Q: What does r²SCAN give for the neutral point defect Va$_{\mathrm{Te}}$ in a sheet of I$_{6}$Li$_{2}$Te (63-atom simulation cell)?
A: The ionization energy is 5.96 eV.

Task: estimate the r²SCAN result for the neutral point defect Va$_{\mathrm{Sc}}$ (site 1 of 2) in Sc$_{2}$Te$_{3}$ (scandium sesquitelluride) [No. 2] (30-atom simulation cell).
Answer: mean outward shift of the defect site's first shell of neighbours -0.163 Å and largest shift of a host atom 0.809 Å

Task: estimate the HSE06 result for the (10-10) surface plane of Al$_{3}$Pd$_{2}$RhZr$_{3}$ [No. 189] (18.5 Å thick layer).
Answer: density of states within about 0.2 eV of the Fermi level 0.488 states/eV per atom

Task: estimate the mBEEF result for ordered Hf$_{0.25}$Zr$_{0.75}$N [No. 123].
Answer: density of states within about 0.2 eV of the Fermi level 0.309 states/eV per atom

Q: What does v2-sregTM give for the (10-10) surface of FeAl6Ge2 [P-62m] (11.7 Å film)?
A: The density of states within about 0.2 eV of the Fermi level is 0.247 states/eV per atom.

Task: estimate the HISS+SOC result for the (010) surface of Ga4AlP4Sb [Cm] (7.9 Å film).
Answer: calculated band gap 2.02 eV

Q: What does PET-MAD-S 1.6 (machine-learned potential) give for Mg$_{2}$Pb$_{3}$S$_{3}$Se$_{2}$ [No. 166]?
A: The bulk modulus is 58 GPa.

Q: What does GGA-PBEsol give for the (1 0 0) surface plane of At$_{2}$Cs$_{2}$ORb$_{2}$ [No. 139] (14.2 Å thick layer)?
A: The ionization energy is 2.75 eV.

Task: estimate the r2SCAN+rVV10 result for the neutral point defect Fe$_{\mathrm{Ca}}$ in Ca$_{6}$FeN$_{5}$ [No. 193] (pure-element reservoirs, 24-atom supercell).
Answer: defect formation energy 2.32 eV

Task: estimate the rVV10 result for CrSe$_{8}$V$_{3}$ [No. 166].
Answer: lattice constant a 6.784 Å and lattice constant c 19.01 Å

Q: What does r²SCAN give for the (100) surface of Zn2Cr3O8 [C2/m] (4.7 Å film)?
A: The work function is 5.36 eV.

Q: What does HSE06 give for the (010) surface of Pb2SnS3 [Pmmn] (6.2 Å film)?
A: The calculated smallest direct gap is 1.376 eV.

Task: estimate the r²SCAN result for Ge$_{2}$Ni$_{2}$Sr [No. 69].
Answer: density 6.520 g/cm³, mean distance to the nearest neighbour 2.539 Å and mean distance from Ni to its 4 nearest neighbours 2.352 Å

Q: What does r2SCAN+SOC give for the (1 0 0) surface plane of Pd$_{3}$S [No. 63] (7.3 Å thick layer)?
A: The density of states within about 0.2 eV of the Fermi level is 0.473 states/eV per atom.

Task: estimate the HISS result for the point defect In$_{\mathrm{Cu}}$ (4-fold site) in paramelaconite (Cu$_{4}$O$_{3}$) (1/16 substitution).
Answer: net spin moment of the cell 6 μB and largest spin moment on one atom 0.751 μB

Q: What does rVV10 give for the neutral point defect H$_{\mathrm{i}}$ in Mo$_{3}$S$_{6}$Se$_{2}$V [No. 187] (36-atom simulation cell) (remark: doubtful: the moment doesn't fit the electron count, so bands are partly filled on this k-mesh)?
A: The density of states within about 0.4 eV of the Fermi level is 0.134 states/eV per atom, the spin polarisation near the Fermi level is 2.34 %, the net spin moment of the cell is 1.285 μB and the largest spin moment on one atom is 0.313 μB.